Calculated properties

Task: estimate the rev-vdW-DF2 result for SnWO5 (Pmma) ((001)-plane biaxial strain: -1.6%).
Answer: atomic volume 14.9 Å^3/atom

Q: What does DFT (LDA) give for Cd3HgSe2Te2 (Pmm2)?
A: The lowest optical phonon frequency at Γ (imaginary shown as negative) is 23.27 cm⁻¹.